First-principles data

Within r2SCAN meta-GGA, In3 O2 Y9 [P-3m1, trigonal] (+3.6% shear strain between [11-20] and [1-100]) is found to have a mean nearest-neighbour (NN) spacing of 2.600 Å, a shortest bond length from Y to its first coordination sphere of 2.348 Å and a maximum first-shell Y–neighbour separation r_max of 2.440 Å.
Rh1 Sn1 Te1 [P2₁/c, monoclinic] (-1.5% biaxial strain in the (010) plane) was studied in HSE06 hybrid DFT, where its maximum first-shell Te–neighbour separation r_max equals 2.897 Å and its strain along the (010) plane normal equals 0.901 %.
O6 Sb2 U1 [P-3m1, trigonal] was studied in r2SCAN meta-GGA, where its crystallographic density D_x equals 8.063 g/cm3, its mean nearest-neighbour (NN) spacing equals 2.125 Å, its length of lattice vector a equals 3.855 Å, its unit cell dimension c equals 9.243 Å and its mean Sb-site bond distance (CN = 7) equals 2.381 Å.
ordered Zn₀.₃₇₅Cd₀.₆₂₅Se₀.₅Te₀.₅ [Cm, monoclinic] was studied in HSE12, where its lowest photon energy hν with α ≥ 10 μm⁻¹ equals 3.305 eV, its 589 nm reflectivity equals 21.15 %, its 589 nm refractive index equals 2.696, its extinction coefficient κ (λ = 589 nm) equals 0.128, its 193 nm refractive index equals 2.532 and its extinction coefficient κ (λ = 193 nm) equals 1.863.